Computed values

When Cu$_{2}$HgPbS$_{4}$ (I$\bar{4}$2m) is calculated with WC (remark: without LO-TO splitting), the highest zone-center phonon frequency is 299 cm⁻¹.
When GaAlSSe$_{2}$ (Cc) is calculated with PET-MAD-S 1.6 (machine-learned potential) (remark: without LO-TO splitting), the highest zone-center phonon frequency is 477 cm⁻¹.
We ran HSE06 on Ta$_{2}$NbN$_{3}$ (P$\bar{6}$2c) (remark: without LO-TO splitting) and found that its highest zone-center phonon frequency is 699 cm⁻¹.
When Cu$_{2}$Al$_{2}$S$_{3}$Te (C2) is calculated with LDA (remark: without LO-TO splitting), the highest zone-center phonon frequency is 439 cm⁻¹.